PW6B95-D3(BJ)//ωB97X-D3(BJ) run on gas-phase reaction Hf(CH3O)(MeCp)2(CH3) + Si(OH)(NH2)3 → Hf(OSi(NH2)3)(CH3O)(MeCp)(CH3) + MeCpH, second reactant: a molecular model of a silanol on nitride; surface modeled: silicon nitride; MeCpH: 1-methylcyclopentadiene (remark: not checked against measurements) finished: reaction enthalpy at 298 K = -12.1 kJ/mol
r2SCAN run on silicon (Si), Sc_Si, net spin moment: 0 μB for charge +1, 1 μB for charge 0, metastable defect configuration for charge +1 (remark: one charge would lose its carrier to a band; this method missed its lab check) finished: transition level above valence band (+1/0) = -0.10 eV, transition level below conduction band (+1/0) = 0.88 eV
r²SCAN ΔSCF on r²SCAN+rVV10 geometries run on a-SiO2 (4.1 OH/nm²), O atom (in a molecule with no bond to the surface; bonded to H and C; donating an H bond to O) of intact adsorbed acetylacetone (enol), 0.69 nm⁻² coverage (remark: its lab check passed, but had no case like this; one small patch, and a learned potential made the glass; the surface is metastable, as it has a lower form) finished: core-level O 1s binding energy (from the vacuum level of the adsorbate-free surface, calibrated to one measured line) = 538.79 eV, core-level O 1s binding-energy shift (relative to the substrate's own line) = 0.59 eV, initial-state part of the O 1s shift (relative to the substrate's own line) = 0.72 eV, final-state (screening) part of the O 1s shift (relative to the substrate's own line) = -0.13 eV
transition-state theory on rev-vdW-DF2//r²SCAN+rVV10 run on NiSi(010) without adsorbates, in the Pnma convention that takes b as the shortest axis, HfCl4 adsorbed, supercell area 1.13 nm², p_gas = 10 Pa (remark: not checked against measurements; includes a rearrangement of the surface; the slab has a lower form) finished: log10 of the equilibrium fractional coverage by the intact molecule, ignoring reactions (250 °C) = 0.0
r²SCAN + transition-state theory with r²SCAN vibrations run on Mo (Im-3m) (remark: this method missed its lab check on diffusion in compounds, but not in pure metals) finished: Arrhenius activation energy at 300 °C of the net-transport (not tracer) diffusivity of Mo = 4.45 eV, log10 of the net-transport (not tracer) diffusivity of Mo in cm²/s at 100 °C = -61.6, log10 of the net-transport (not tracer) diffusivity of Mo in cm²/s at 300 °C = -40.6, log10 of the net-transport (not tracer) diffusivity of Mo in cm²/s at 400 °C = -34.8, prefactor of the net-transport (not tracer) diffusivity of Mo = 0.04 cm²/s, activation volume of the net-transport (not tracer) diffusivity of Mo = 0.63 atomic volumes
HSE06-D3(BJ)//r²SCAN+rVV10 run on germanium (100) surface in the 2×1 reconstruction with one bromine atom at each end of every dimer, etch step (*Ge)GeBr3 → *GeBr + GeBr2(g) (GeBr2 leaving; once the site has reacted with 2 Br2), simulation cell of 1.28 nm² (remark: r2SCAN+rVV10 missed its lab check on desorption; includes the strain of a crowded layer; may include the relief of strain in an etched pit; other bonds change too) finished: reaction energy (to the separated products) = 0.07 eV, desorption energy of the gaseous product = 0.55 eV
HSE06 (partly with r²SCAN force constants) + T-matrix and Boltzmann transport run on monoclinic hafnia (P2_1/c), Mg_Hf, charge state -2, free-carrier scattering neglected, defect concentration 1×10²⁰ cm⁻³, lattice parameters a < b < c (remark: the same calculation in r2SCAN missed its lab check on dopants that give free carriers; the defect's scattering is probably a little low; the host's anharmonic force constants fit less well than usual) finished: lattice thermal conductivity at 300 K (along a) = 11.2 W/(m K), lattice thermal conductivity at 300 K (along b) = 11.9 W/(m K), lattice thermal conductivity at 300 K (perpendicular to a and b) = 9.71 W/(m K)
HSE06 ΔSCF on r²SCAN geometries run on InGaZnO4 (amorphous, low density, 4.75 g/cm³), In atom (neighbours O at 2.10, 2.11, 2.12, 2.14 and 2.15 Å; nearest metal In at 3.09 Å), sample 7, generated by quenching, no defect introduced (remark: not checked against measurements; a learned potential made the glass) finished: core-level In 3d binding-energy shift (relative to its element's mean in the defect-free film) = -0.35 eV
LAK + a wind-force scattering model run on Ru (P63/mmc), jump of one solute Al atom into a neighboring Ru vacancy, 2.64 Å jump with fractional vector 0.33, 0.67, 0.5 (remark: the same calculation in r2SCAN missed its lab check; its sign is often wrong in transition metals) finished: electron-wind coefficient K, the wind's effective charge times the resistivity (negative if pushed along the electron flow) (current along the jump) = 69 μΩ cm
ωB97X-D3(BJ) run on gaseous SiCl3(NSi2H6)⁻, doublet, anion of: trichloro(disilylamino)silane finished: zero-point energy = 1.718 eV
r²SCAN+rVV10 run on single Mo atom on free-standing monolayer 1H-MoSe2 with one Se of the top layer substituted by O, at the top of the penetration barrier finished: height above the sheet's mid-plane = -2.47 Å, Bader charge of Mo = 0.74 e, Hirshfeld moment of Mo = 1.80 μB, net spin moment = 2 μB, shortest Mo-Se distance = 2.37 Å, shortest Mo-Mo distance = 2.56 Å
r²SCAN-D4//ωB97X-D3(BJ) run on gas-phase dissociative ionization e⁻ + InMe2Cl → InMeCl⁺ + CH3 + 2 e⁻ (remark: not checked against measurements) finished: thermochemical threshold energy at 0 K = 9.41 eV